Simulation summary

AgNiSn2 [P-3m1]
functional: PBE
energy of formation: -0.11 eV/atom

MnPtNi2 [Pmmm]
functional: WC
remark: doubtful: it includes the strain energy of another functional's geometry
energy of formation: -0.08 eV/atom